Simulation summary

With transition-state theory with Eckart tunneling on PBE0-D3(BJ)//ωB97X-D3(BJ), we obtain for the gas-phase silylation MoHCp(CO)3 + SiH4 → Mo(SiH3)Cp(CO)3 + H2 (remark: not checked against measurements; part of the path wasn't followed, so the barrier may be higher) a log₁₀[k_∞(100 °C)/(cm³ molec⁻¹ s⁻¹)] of -37.2, a log₁₀[k_∞(200 °C)/(cm³ molec⁻¹ s⁻¹)] of -32.0, a log₁₀[k_∞(300 °C)/(cm³ molec⁻¹ s⁻¹)] of -28.6 and a log₁₀[k_∞(400 °C)/(cm³ molec⁻¹ s⁻¹)] of -26.1.

Calculations on the insertion channel of the gas-phase SiCl2 + GeCl4 reaction leading to GeCl3SiCl3 with transition-state theory with Eckart tunneling on ωB97M-V//ωB97X-D3(BJ) (remark: this method missed its lab check on rates; may be far slower at low pressure) yield a log₁₀[k_∞(100 °C)/(cm³ molec⁻¹ s⁻¹)] of -20.2, a log₁₀[k_∞(200 °C)/(cm³ molec⁻¹ s⁻¹)] of -19.1, a log₁₀[k_∞(300 °C)/(cm³ molec⁻¹ s⁻¹)] of -18.3 and a log₁₀[k_∞(400 °C)/(cm³ molec⁻¹ s⁻¹)] of -17.7.

Calculations on the gas-phase reaction SiH(CH3)3 + HCOOH → Si(CH3)3(OCHO) + H2 with transition-state theory with Eckart tunneling on PW6B95-D3(BJ)//ωB97X-D3(BJ) (remark: the same calculation in ωB97M-V missed its lab check on rates) yield a log₁₀[k_∞(100 °C)/(cm³ molec⁻¹ s⁻¹)] of -30.4, a log₁₀[k_∞(200 °C)/(cm³ molec⁻¹ s⁻¹)] of -27.1, a log₁₀[k_∞(300 °C)/(cm³ molec⁻¹ s⁻¹)] of -24.8 and a log₁₀[k_∞(400 °C)/(cm³ molec⁻¹ s⁻¹)] of -23.2.

With transition-state theory with Eckart tunneling on PW6B95-D3(BJ)//ωB97X-D3(BJ), we obtain for the gas-phase reaction SiCl3(CH2CH2CH3) + cyclo[OSiH2OSiH2] → SiCl2(CH2CH2CH3)(OSiH2OSiH2Cl) (second reactant: a molecular model of a siloxane ring of two Si; surface modeled: silica) (remark: not checked against measurements) a log₁₀[k_∞(100 °C)/(cm³ molec⁻¹ s⁻¹)] of -19.8, a log₁₀[k_∞(200 °C)/(cm³ molec⁻¹ s⁻¹)] of -18.9, a log₁₀[k_∞(300 °C)/(cm³ molec⁻¹ s⁻¹)] of -18.3 and a log₁₀[k_∞(400 °C)/(cm³ molec⁻¹ s⁻¹)] of -17.8.

With transition-state theory with Eckart tunneling on PW6B95-D3(BJ)//ωB97X-D3(BJ), we obtain for the gas-phase addition Ta((CH3)3CN)(N(CH3)2)3 + BH3 → TaH(BH2NC(CH3)3)(N(CH3)2)3 (remark: not checked against measurements; in ωB97M-V at 300 °C it's limited by collisions, so only an upper bound; part of the path wasn't followed, so the barrier may be higher; overstated, as the saddle lies below the reactants; may be far slower at low pressure; the pair may be trapped as a complex) a log₁₀[k_∞(100 °C)/(cm³ molec⁻¹ s⁻¹)] of -9.2, a log₁₀[k_∞(200 °C)/(cm³ molec⁻¹ s⁻¹)] of -9.2, a log₁₀[k_∞(300 °C)/(cm³ molec⁻¹ s⁻¹)] of -9.1 and a log₁₀[k_∞(400 °C)/(cm³ molec⁻¹ s⁻¹)] of -9.1.

Calculations on gas-phase abstraction from MoF5 by CH3 to form MoF4 and CH3F with transition-state theory with Eckart tunneling on CCSD(T)//ωB97X-D3(BJ) (remark: not checked against measurements; a large T1 diagnostic; its basis overbinds saddles with such heavy atoms, so the barrier is probably too low) yield a log₁₀[k_∞(100 °C)/(cm³ molec⁻¹ s⁻¹)] of -21.3, a log₁₀[k_∞(200 °C)/(cm³ molec⁻¹ s⁻¹)] of -19.4, a log₁₀[k_∞(300 °C)/(cm³ molec⁻¹ s⁻¹)] of -18.2 and a log₁₀[k_∞(400 °C)/(cm³ molec⁻¹ s⁻¹)] of -17.3.

Calculations on vapor-phase SiH4 addition to WOF4 producing WH(SiH3O)F4 with transition-state theory with Eckart tunneling on ωB97M-V//ωB97X-D3(BJ) (remark: not checked against measurements; may be far slower at low pressure) yield a log₁₀[k_∞(100 °C)/(cm³ molec⁻¹ s⁻¹)] of -28.4, a log₁₀[k_∞(200 °C)/(cm³ molec⁻¹ s⁻¹)] of -25.1, a log₁₀[k_∞(300 °C)/(cm³ molec⁻¹ s⁻¹)] of -22.9 and a log₁₀[k_∞(400 °C)/(cm³ molec⁻¹ s⁻¹)] of -21.4.

Calculations on the gas-phase abstraction Co(tmeda)Cl2 + CH3 → Co(CH3N(CH3)CH2CHN(CH3)CH3)Cl2 + CH4 (tmeda: tetramethylethylenediamine) with transition-state theory with Eckart tunneling on r²SCAN-D4//ωB97X-D3(BJ) (remark: not checked against measurements; spin-contaminated) yield a log₁₀[k_∞(100 °C)/(cm³ molec⁻¹ s⁻¹)] of -15.8, a log₁₀[k_∞(200 °C)/(cm³ molec⁻¹ s⁻¹)] of -15.4, a log₁₀[k_∞(300 °C)/(cm³ molec⁻¹ s⁻¹)] of -15.1 and a log₁₀[k_∞(400 °C)/(cm³ molec⁻¹ s⁻¹)] of -14.8.

Calculations on the gas-phase reaction SiH3N(CH3)2 + CH3OH → SiH3OCH3 + HN(CH3)2 with transition-state theory with Eckart tunneling on PW6B95-D3(BJ)//ωB97X-D3(BJ) (remark: the same calculation in ωB97M-V missed its lab check on rates) yield a log₁₀[k_∞(100 °C)/(cm³ molec⁻¹ s⁻¹)] of -22.7, a log₁₀[k_∞(200 °C)/(cm³ molec⁻¹ s⁻¹)] of -21.1, a log₁₀[k_∞(300 °C)/(cm³ molec⁻¹ s⁻¹)] of -20.0 and a log₁₀[k_∞(400 °C)/(cm³ molec⁻¹ s⁻¹)] of -19.1.

With transition-state theory with Eckart tunneling on r²SCAN-D4//ωB97X-D3(BJ), we obtain for the gas-phase addition MoO2I2 + H2O → MoO(OH)2I2 (remark: not checked against measurements; may be far slower at low pressure) a log₁₀[k_∞(100 °C)/(cm³ molec⁻¹ s⁻¹)] of -21.7, a log₁₀[k_∞(200 °C)/(cm³ molec⁻¹ s⁻¹)] of -20.1, a log₁₀[k_∞(300 °C)/(cm³ molec⁻¹ s⁻¹)] of -19.0 and a log₁₀[k_∞(400 °C)/(cm³ molec⁻¹ s⁻¹)] of -18.2.

Calculations on the ligand redistribution MoBr4(g) + SiH2Cl2(g) → MoBr3Cl(g) + SiH2BrCl(g) with transition-state theory with Eckart tunneling on PW6B95-D3(BJ)//ωB97X-D3(BJ) (remark: not checked against measurements) yield a log₁₀[k_∞(100 °C)/(cm³ molec⁻¹ s⁻¹)] of -25.2, a log₁₀[k_∞(200 °C)/(cm³ molec⁻¹ s⁻¹)] of -22.9, a log₁₀[k_∞(300 °C)/(cm³ molec⁻¹ s⁻¹)] of -21.4 and a log₁₀[k_∞(400 °C)/(cm³ molec⁻¹ s⁻¹)] of -20.3.

With transition-state theory with Eckart tunneling on r²SCAN-D4//ωB97X-D3(BJ), we obtain for the gas-phase insertion of Ir(acac) into H2O to form IrH(acac)(OH) (acac: acetylacetonate) (remark: the same calculation in ωB97M-V missed its lab check on rates; in ωB97M-V at 300 °C it's limited by collisions, so only an upper bound; overstated, as the saddle lies below the reactants; may be far slower at low pressure) a log₁₀[k_∞(100 °C)/(cm³ molec⁻¹ s⁻¹)] of -9.3, a log₁₀[k_∞(200 °C)/(cm³ molec⁻¹ s⁻¹)] of -9.2, a log₁₀[k_∞(300 °C)/(cm³ molec⁻¹ s⁻¹)] of -9.2 and a log₁₀[k_∞(400 °C)/(cm³ molec⁻¹ s⁻¹)] of -9.1.

With transition-state theory with Eckart tunneling on CCSD(T)//ωB97X-D3(BJ), we obtain for the gas-phase abstraction pathway from AlF3 + H to AlF2 + HF (remark: this method's rates of abstraction were about tenfold off measurements) a log₁₀[k_∞(100 °C)/(cm³ molec⁻¹ s⁻¹)] of -22.2, a log₁₀[k_∞(200 °C)/(cm³ molec⁻¹ s⁻¹)] of -19.7, a log₁₀[k_∞(300 °C)/(cm³ molec⁻¹ s⁻¹)] of -18.0 and a log₁₀[k_∞(400 °C)/(cm³ molec⁻¹ s⁻¹)] of -16.8.

With transition-state theory with Eckart tunneling on PBE0-D3(BJ)//ωB97X-D3(BJ), we obtain for the gas-phase abstraction Rh(C2H4)2(acac) + CH3 → Rh(CH3C(O)CHC(CH2)O)(C2H4)2 + CH4 (acac: acetylacetonate) (remark: not checked against measurements) a log₁₀[k_∞(100 °C)/(cm³ molec⁻¹ s⁻¹)] of -15.4, a log₁₀[k_∞(200 °C)/(cm³ molec⁻¹ s⁻¹)] of -14.9, a log₁₀[k_∞(300 °C)/(cm³ molec⁻¹ s⁻¹)] of -14.5 and a log₁₀[k_∞(400 °C)/(cm³ molec⁻¹ s⁻¹)] of -14.2.

With transition-state theory with Eckart tunneling on PBE0-D3(BJ)//ωB97X-D3(BJ), we obtain for the gas-phase formation of W(SiH3)F5 and SiH3F from WF6 and Si2H6 by silylation (remark: not checked against measurements) a log₁₀[k_∞(100 °C)/(cm³ molec⁻¹ s⁻¹)] of -41.6, a log₁₀[k_∞(200 °C)/(cm³ molec⁻¹ s⁻¹)] of -35.8, a log₁₀[k_∞(300 °C)/(cm³ molec⁻¹ s⁻¹)] of -32.1 and a log₁₀[k_∞(400 °C)/(cm³ molec⁻¹ s⁻¹)] of -29.4.

Calculations on the gas-phase reaction WCl5 + Si(OH)(NH2)3 → W(OSi(NH2)3)Cl4 + HCl (second reactant: a molecular model of a silanol on nitride; surface modeled: silicon nitride) with transition-state theory with Eckart tunneling on r²SCAN-D4//ωB97X-D3(BJ) (remark: not checked against measurements; overstated, as the saddle lies below the reactants; strong spin-orbit coupling is left out) yield a log₁₀[k_∞(100 °C)/(cm³ molec⁻¹ s⁻¹)] of -10.9, a log₁₀[k_∞(200 °C)/(cm³ molec⁻¹ s⁻¹)] of -11.8, a log₁₀[k_∞(300 °C)/(cm³ molec⁻¹ s⁻¹)] of -12.4 and a log₁₀[k_∞(400 °C)/(cm³ molec⁻¹ s⁻¹)] of -12.8.